DFT results

ordered GaSe0.5S0.5 [P-3m1] was studied in G0W0 with spin-orbit coupling, where its calculated band gap equals 2.57 eV. HgO32Sr23Zr4 [Cmmm] (spin-restricted) was studied in PBE0, where its calculated band gap equals 4.18 eV.